Simulation summary

Calculations on a Ga atom (neighbours O at 1.80, 1.83, 1.88 and 1.93 Å; nearest metal Zn at 2.85 Å; 6.35 Å from the defect) at an O vacancy holding one H (charge 0; as H on metal; the missing O was bonded to 1 Ga and 3 Zn; nearest metals Ga at 1.7 Å, Zn at 2.0 Å, Zn at 2.8 Å, Zn at 3.1 Å and Ga at 3.5 Å) in amorphous GaZnO_x (Ga/Zn = 1/2) with HSE06 on r2SCAN geometries (remark: a learned potential made the glass; the structure isn't a minimum in HSE06; it may ionize in a larger cell; this form is never the stable one in HSE06) yield a net s spin on the atom (in its PAW sphere) of 0.004 electrons, a net p spin on the atom (in its PAW sphere) of 0.000 electrons and a net d spin on the atom (in its PAW sphere) of 0.001 electrons.

With HSE06 on r2SCAN geometries, we obtain for an O atom (neighbours Ga at 1.87 Å (which has 4 O), Ga at 1.93 Å (3 O), Zn at 2.09 Å (5 O), Zn at 2.16 Å (4 O); 2.83 Å from the defect) at an O vacancy (charge +1; the missing O was bonded to 2 Ga and 1 Zn; nearest metals Ga at 1.9 Å, Zn at 2.2 Å, Ga at 2.7 Å, Ga at 3.1 Å and Ga at 3.3 Å) in amorphous GaZnO_x (Ga/Zn = 2/1) (remark: a learned potential made the glass; this form is never the stable one in HSE06) a net s spin on the atom (in its PAW sphere) of 0.008 electrons and a net p spin on the atom (in its PAW sphere) of 0.047 electrons.